Calculated properties

1. Na<sub>2</sub>HgI<sub>4</sub> (I-4, tetragonal), in the Ag<sub>2</sub>HgI<sub>4</sub> lattice: PBE0@PBE theoretical band gap E<sub>g</sub> 3.87 eV
2. Li<sub>2</sub>VFeGa (Cmce, orthorhombic): PBE a-axis lattice constant 5.323 angstrom, b-axis length 18.05 angstrom, c 6.712 angstrom
3. VMoN2 (P63/mmc), P-3m1 order with 25% unlike pairs: PBE volume 9.5 Å³/atom
4. Zr3Sn3N8 (P-6), at 10 GPa: PBE crystallographic density D<sub>x</sub> 5.639 g/cm^3, average nearest-neighbor distance 2.017 angstrom, mean Zr-site bond distance (CN = 2) 2.010 angstrom
5. ScNbN<sub>2</sub>O (Cmmm, orthorhombic): HSEsol theoretical direct gap E<sub>g</sub>,dir 2.596 eV
6. Hf2Zr2Se3S5, sheet, +1.5% biaxial strain in its plane: PBE direction-averaged hole mass m<sub>h</sub> (harmonic mean) 0.222 m₀, E(ε) − E(0) 4.316 meV per atom, mean in-plane stress (σ<sub>xx</sub> + σ<sub>yy</sub>)/2 (negative in compression) 1.234 N/m
7. Ag<sub>5</sub>As (R32, rhombohedral): PET-OMAD-S (machine-learned potential) volume 16.9 Å³/atom
8. Sr<sub>3</sub>CdPtO<sub>6</sub> (R-3c, rhombohedral): MACE-MPA-0 (machine-learned potential) formation enthalpy -2.10 eV/atom
9. Sb<sub>2</sub>Te<sub>3</sub> (antimony telluride), nanosheet, uniaxial strain of -1.6% parallel to the shortest primitive vector: PBE EA 4.28 eV
10. ordered PdNiSi<sub>0.5</sub>Ge<sub>1.5</sub> (Pm, monoclinic), +1.5% strain applied along the [100] axis: r²SCAN volume 14.5 Å³/atom
11. NaZn<sub>2</sub>Ge<sub>2</sub> (I4/mmm, tetragonal), -2% strain applied along the [001] axis: MACE-MPA-0 (machine-learned potential) E(ε) − E(0) 1.405 meV per atom, uniaxial stress (tension positive) -1.125 GPa
12. SrMnO3 (P63/mmc), spins alternating (0001) planes: PBE+U (remark: doubtful: it includes the strain energy of another functional's geometry) energy referenced to the solution from a ferromagnetic initial guess -77.39 meV per Mn atom